{"compound": "hexagonal boron nitride", "system": "defect pair of the H interstitial and an O dopant on a N site (H_{i}–O_{N}), at the measured lattice, charge +1, spin 1/2, about Cs symmetry, nucleus: B with 3 N at 1.44 to 1.46 Å, 2.98 Å from the atom with the most spin, mean of 2 alike", "method": "DFT-HSE06", "remark": "in a test radical the isotropic part was over 25% off the all-electron value", "smallest-magnitude ¹¹B A-tensor principal component [MHz]": -2.97, "principal ¹¹B hyperfine coupling constant with the second-largest absolute value [MHz]": -5.16, "principal ¹¹B hyperfine coupling constant with the largest absolute value [MHz]": -6.11, "core polarisation term of the ¹¹B isotropic HFCC [MHz]": 0.27}